Calculated properties

FeAsSe [P213] by r²SCAN -> theoretical VBM–CBM gap 0.21 eV; vs measured: FeAsSe (arsenopyrite type, P21/c): band gap = 0.6 eV (ceramic, thermal gap, from data at 600-900 K, resistivity versus temperature)
BaAlGe (barium aluminum germanide) [I4_1md] by r²SCAN -> net magnetic moment μ 0.00 μB/atom